| Formula | Symmetry | Case | Method | Remark | Result | lab value |
|---|---|---|---|---|---|---|
| alpha-Zn2V2O7 | C2/c | at 300 K | r²SCAN | - | lattice thermal conductivity along the a axis 2.3 W/(m K); LTC along the b-axis 2.1 W/(m K); κ_lat (c axis) 2.5 W/(m K) | - |
| HgCd2Te3 | Cc, monoclinic | temperature: 300 K | r2SCAN+rVV10 | - | phonon thermal conductivity (κ_ph) 0.86 W/(m K); k_L (no isotope scattering) 0.86 W/(m K); lattice thermal conductivity κ_L for 100 nm grains 0.60 W/(m K); lattice heat diffusivity 0.73 mm²/s; isochoric heat capacity Cv 1.17 MJ/(m³ K); heat-capacity-weighted anharmonic phonon linewidth as a percentage of frequency 5.0 | - |
| ordered Mg2Ge0.5Si0.5 | P4/mmm, tetragonal | temperature: 600 K | r²SCAN | - | phonon thermal conductivity (κ_ph) 3.8 W/(m K); k_L (no isotope scattering) 3.9 W/(m K); lattice thermal conductivity κ_L for 100 nm grains 3.1 W/(m K); lattice heat diffusivity 2.0 mm²/s; isochoric heat capacity Cv 1.89 MJ/(m³ K); heat-capacity-weighted anharmonic phonon linewidth as a percentage of frequency 2.9 | - |
| Nb2Te3 | C2/m | at 300 K | r2SCAN+rVV10 | metallic, and in good metals electrons carry most of the heat; the lattice part leaves out scattering by electrons, so may be too high | phonon thermal conductivity (κ_ph) 2.4 W/(m K); k_L (no isotope scattering) 2.4 W/(m K); lattice thermal conductivity κ_L for 100 nm grains 1.7 W/(m K); lattice heat diffusivity 1.5 mm²/s; isochoric heat capacity Cv 1.60 MJ/(m³ K); heat-capacity-weighted anharmonic phonon linewidth as a percentage of frequency 1.6 | - |
| PrB3O6 | C2/c | at 300 K | r²SCAN | - | lattice thermal conductivity along the a axis 7.5 W/(m K); LTC along the b-axis 3.6 W/(m K); κ_lat (c axis) 4.2 W/(m K) | - |
| SrZnMn(PO4)2 | P-1, triclinic | temperature: 300 K | r2SCAN+U | - | lattice thermal conductivity along the a axis 2.4 W/(m K); LTC along the b-axis 2.1 W/(m K); κ_lat (c axis) 2.2 W/(m K) | - |
| ordered ZnSe0.5S0.5 | P3m1, trigonal | temperature: 300 K | r²SCAN | - | phonon thermal conductivity (κ_ph) 18 W/(m K); k_L (no isotope scattering) 19 W/(m K); lattice thermal conductivity κ_L for 100 nm grains 6.7 W/(m K); lattice heat diffusivity 9.7 mm²/s; isochoric heat capacity Cv 1.82 MJ/(m³ K); heat-capacity-weighted anharmonic phonon linewidth as a percentage of frequency 1.6 | - |
| ordered AgGaSe0.5S1.5 | C2, monoclinic | temperature: 300 K | r²SCAN | - | phonon thermal conductivity (κ_ph) 0.79 W/(m K); k_L (no isotope scattering) 0.79 W/(m K); lattice thermal conductivity κ_L for 100 nm grains 0.65 W/(m K); lattice heat diffusivity 0.46 mm²/s; isochoric heat capacity Cv 1.71 MJ/(m³ K); heat-capacity-weighted anharmonic phonon linewidth as a percentage of frequency 4.0 | - |
| ordered Cd0.2Zn0.8Se | I-4m2, tetragonal | temperature: 300 K | r²SCAN | - | lattice thermal conductivity along the a axis 8.6 W/(m K); LTC along the b-axis 8.6 W/(m K); κ_lat (c axis) 5.3 W/(m K) | - |
| CuMg2V2O8 | P21/c | at 600 K | r²SCAN | - | lattice thermal conductivity along the a axis 3.8 W/(m K); LTC along the b-axis 3.9 W/(m K); κ_lat (c axis) 3.2 W/(m K) | - |
| Y3IrO6 | R-3, rhombohedral | temperature: 600 K | r²SCAN | - | phonon thermal conductivity (κ_ph) 4.2 W/(m K); k_L (no isotope scattering) 4.2 W/(m K); lattice thermal conductivity κ_L for 100 nm grains 3.1 W/(m K); lattice heat diffusivity 1.4 mm²/s; isochoric heat capacity Cv 2.88 MJ/(m³ K); heat-capacity-weighted anharmonic phonon linewidth as a percentage of frequency 3.2 | - |
| La2Zr2O5S2 | I4/mmm, tetragonal | temperature: 600 K | r²SCAN | - | phonon thermal conductivity (κ_ph) 3.8 W/(m K); k_L (no isotope scattering) 3.8 W/(m K); lattice thermal conductivity κ_L for 100 nm grains 2.8 W/(m K); lattice heat diffusivity 1.7 mm²/s; isochoric heat capacity Cv 2.19 MJ/(m³ K); heat-capacity-weighted anharmonic phonon linewidth as a percentage of frequency 5.2 | - |
| CuMnTeO6 | P42nm | at 300 K | r2SCAN+U | - | lattice thermal conductivity along the a axis 9.6 W/(m K); LTC along the b-axis 9.6 W/(m K); κ_lat (c axis) 11 W/(m K) | - |
| NiCo(TeO3)2 | C2 | at 600 K | r2SCAN+U | - | lattice thermal conductivity along the a axis 1.8 W/(m K); LTC along the b-axis 0.93 W/(m K); κ_lat (c axis) 1.4 W/(m K) | - |
| BiMgO(PO4) | P21/c, monoclinic | temperature: 300 K | r²SCAN | - | lattice thermal conductivity along the a axis 2.8 W/(m K); LTC along the b-axis 2.5 W/(m K); κ_lat (c axis) 2.8 W/(m K) | - |
| lanthanum yttrium oxide (LaYO3) | Ibca, orthorhombic | temperature: 600 K | r²SCAN | - | lattice thermal conductivity along the a axis 2.9 W/(m K); LTC along the b-axis 3.0 W/(m K); κ_lat (c axis) 3.2 W/(m K) | - |
| lanthanum oxybromide (LaOBr) | P4/nmm, tetragonal | temperature: 300 K | r²SCAN | - | lattice thermal conductivity along the a axis 6.7 W/(m K); LTC along the b-axis 6.7 W/(m K); κ_lat (c axis) 1.8 W/(m K) | - |
| 6H-ZnSe | P63mc | at 300 K | r²SCAN | - | phonon thermal conductivity (κ_ph) 15 W/(m K); k_L (no isotope scattering) 16 W/(m K); lattice thermal conductivity κ_L for 100 nm grains 6.6 W/(m K); lattice heat diffusivity 8.6 mm²/s; isochoric heat capacity Cv 1.73 MJ/(m³ K); heat-capacity-weighted anharmonic phonon linewidth as a percentage of frequency 0.95 | ZnSe (cubic, F-43m): thermal conductivity 18 W/(m K) (single crystal) |
| Co2FeF6 | P42/mnm, tetragonal | temperature: 300 K | r2SCAN+U | - | lattice thermal conductivity along the a axis 7.3 W/(m K); LTC along the b-axis 7.3 W/(m K); κ_lat (c axis) 10 W/(m K) | - |
| Zn2CoO4 | P4122 | at 300 K | r2SCAN+U | - | phonon thermal conductivity (κ_ph) 13 W/(m K); k_L (no isotope scattering) 13 W/(m K); lattice thermal conductivity κ_L for 100 nm grains 5.3 W/(m K); lattice heat diffusivity 4.1 mm²/s; isochoric heat capacity Cv 3.13 MJ/(m³ K); heat-capacity-weighted anharmonic phonon linewidth as a percentage of frequency 1.7 | - |
| barium nickel niobate (Ba3NiNb2O9) | P-3m1, trigonal | temperature: 300 K | r2SCAN+U | - | lattice thermal conductivity along the a axis 5.4 W/(m K); LTC along the b-axis 5.4 W/(m K); κ_lat (c axis) 4.8 W/(m K) | - |
| CuNiFe4O8 | C2/m | at 300 K | r2SCAN+U | - | phonon thermal conductivity (κ_ph) 21 W/(m K); k_L (no isotope scattering) 21 W/(m K); lattice thermal conductivity κ_L for 100 nm grains 9.5 W/(m K); lattice heat diffusivity 6.7 mm²/s; isochoric heat capacity Cv 3.06 MJ/(m³ K); heat-capacity-weighted anharmonic phonon linewidth as a percentage of frequency 1.4 | - |
| Sr2BiScO6 | P21/c | at 600 K | r²SCAN | - | lattice thermal conductivity along the a axis 2.0 W/(m K); LTC along the b-axis 1.9 W/(m K); κ_lat (c axis) 2.1 W/(m K) | - |
| Ba3AlN3 | P63/m, hexagonal | temperature: 300 K | r²SCAN | - | lattice thermal conductivity along the a axis 1.9 W/(m K); LTC along the b-axis 1.9 W/(m K); κ_lat (c axis) 3.8 W/(m K) | - |
| MnFeTi(PO4)3 | R3c, rhombohedral | temperature: 300 K | r2SCAN+U | - | phonon thermal conductivity (κ_ph) 2.6 W/(m K); k_L (no isotope scattering) 2.7 W/(m K); lattice thermal conductivity κ_L for 100 nm grains 2.1 W/(m K); lattice heat diffusivity 1.2 mm²/s; isochoric heat capacity Cv 2.21 MJ/(m³ K); heat-capacity-weighted anharmonic phonon linewidth as a percentage of frequency 3.7 | - |
| KPaAs2 | R-3m, rhombohedral | temperature: 600 K | r2SCAN+rVV10 | - | lattice thermal conductivity along the a axis 3.8 W/(m K); LTC along the b-axis 3.8 W/(m K); κ_lat (c axis) 0.91 W/(m K) | - |
| RbZnBP2O8 | P-1, triclinic | temperature: 300 K | r²SCAN | - | lattice thermal conductivity along the a axis 1.8 W/(m K); LTC along the b-axis 1.1 W/(m K); κ_lat (c axis) 1.4 W/(m K) | - |
| Al2SiSe | I-42d | at 600 K | r²SCAN | - | lattice thermal conductivity along the a axis 8.3 W/(m K); LTC along the b-axis 8.3 W/(m K); κ_lat (c axis) 7.9 W/(m K) | - |
| tetragonal thulium pyrogermanate | - | temperature: 600 K | r²SCAN | - | phonon thermal conductivity (κ_ph) 2.5 W/(m K); k_L (no isotope scattering) 2.5 W/(m K); lattice thermal conductivity κ_L for 100 nm grains 2.0 W/(m K); lattice heat diffusivity 0.82 mm²/s; isochoric heat capacity Cv 3.00 MJ/(m³ K); heat-capacity-weighted anharmonic phonon linewidth as a percentage of frequency 4.3 | - |
| AgZn2WO6 | P1, triclinic | temperature: 300 K | r²SCAN | - | phonon thermal conductivity (κ_ph) 2.9 W/(m K); k_L (no isotope scattering) 2.9 W/(m K); lattice thermal conductivity κ_L for 100 nm grains 2.3 W/(m K); lattice heat diffusivity 1.1 mm²/s; isochoric heat capacity Cv 2.67 MJ/(m³ K); heat-capacity-weighted anharmonic phonon linewidth as a percentage of frequency 3.8 | - |
| MnH2P2O7 | C2/c | at 600 K | r2SCAN+U | - | lattice thermal conductivity along the a axis 1.8 W/(m K); LTC along the b-axis 1.9 W/(m K); κ_lat (c axis) 1.5 W/(m K) | - |
| SrAg2SnSe2S2 | C2, monoclinic | temperature: 300 K | r2SCAN+rVV10 | - | phonon thermal conductivity (κ_ph) 0.53 W/(m K); k_L (no isotope scattering) 0.53 W/(m K); lattice thermal conductivity κ_L for 100 nm grains 0.48 W/(m K); lattice heat diffusivity 0.34 mm²/s; isochoric heat capacity Cv 1.58 MJ/(m³ K); heat-capacity-weighted anharmonic phonon linewidth as a percentage of frequency 7.6 | - |